Within DFT (PBEsol), non-crystalline Mo65O35 (melt-quenched) (remark: a learned potential made the glass) is found to have a separation of the closest pair of O atoms of 2.29 angstrom, a shortest O–Mo nearest-neighbor distance of 1.84 angstrom and a separation of the closest pair of Mo atoms of 2.28 angstrom.